yttrium oxide (YO2) (Immm, no. 71) / r2SCAN / density: 4.957 g/cm³ / mean distance to the nearest neighbour: 1.977 Å / lattice constant a: 3.444 Å / lattice constant b: 4.257 Å / lattice constant c: 11.05 Å / mean distance from the Y site to its 8 nearest neighbours: 2.380 Å
intermetallic SrSc3Zn2 (P4/mmm, no. 123) / r2SCAN / density: 4.064 g/cm³ / mean distance to the nearest neighbour: 2.972 Å / lattice constant a: 3.377 Å / lattice constant c: 12.66 Å / mean distance from the Sc site to its first shell of neighbours: 3.014 Å
ordered Mg0.25Zn0.75Se0.75Te0.25 (Cm, no. 8) / HSE06 / density: 4.772 g/cm³ / mean distance to the nearest neighbour: 2.510 Å / lattice constant a: 15.36 Å / lattice constant b: 4.166 Å / lattice constant c: 7.201 Å / β of the conventional cell: 117.9 °
intermetallic Mo4RhPt3 (Amm2, no. 38) / r2SCAN / density: 14.88 g/cm³ / mean distance to the nearest neighbour: 2.719 Å / lattice constant a: 2.728 Å / lattice constant b: 8.916 Å / lattice constant c: 9.835 Å / mean distance from the Rh site to its 12 nearest neighbours: 2.747 Å
In4N3Sb (P3m1, no. 156) / r2SCAN / density: 6.417 g/cm³ / mean distance to the nearest neighbour: 2.244 Å / lattice constant a: 3.475 Å / lattice constant c: 15.42 Å / mean distance from the Sb site to its 4 nearest neighbours: 3.326 Å
MgRb2GeTe4 (I-42m, no. 121) / r2SCAN / density: 4.501 g/cm³ / mean distance to the nearest neighbour: 2.895 Å / lattice constant a: 8.908 Å / lattice constant c: 7.238 Å / mean distance from the Rb site to its 10 nearest neighbours: 3.765 Å
Rb3CuI2 (Immm) / HSE06 / density: 3.137 g/cm³ / mean distance to the nearest neighbour: 3.686 Å / lattice constant a: 5.218 Å / lattice constant b: 7.406 Å / lattice constant c: 15.72 Å / mean distance from the Cu site to its 6 nearest neighbours: 3.680 Å
intermetallic ZrRuFeSn (F-43m, no. 216), +1.6% strain applied along the [110] axis / r2SCAN / density: 9.517 g/cm³ / mean distance to the nearest neighbour: 2.730 Å / shortest distance from Ru to its first shell of neighbours: 2.733 Å / longest distance from Ru to its first shell of neighbours: 2.767 Å / mean transverse strain: -0.399 %